At the PET-OMAD-S (machine-learned potential) level, TaSiC2 in P3m1 (-1% equibiaxial strain in (0001)) shows a strain energy Es of 2.892 meV/atom and an average in-plane stress (σxx + σyy)/2 (tensile > 0) of -3.868 GPa.

At the Tersoff (force field) level, Si3Ge5 in Pmm2 (+0.75% biaxial strain in the (100) plane) shows a strain energy Es of 1.410 meV/atom and an average in-plane stress (σxx + σyy)/2 (tensile > 0) of 1.375 GPa.

At the PBE level, the yttrium cadmium oxide Y2CdO4 in I4/mmm (at 4 GPa) shows an atomic volume of 13.7 Å³ per atom.

At the PET-OMat-S (machine-learned potential) level, the Ag-Cu-Al compound AgCu3Al in R3m shows a C44 of 33.36 GPa, a Poisson's ratio νH in the Hill approximation of 0.363, a speed of sound (longitudinal, polycrystalline) of 4.588 km/s, a speed of sound (shear waves, polycrystal) of 2.127 km/s and a Debye temperature derived from elastic moduli of 297.3 K.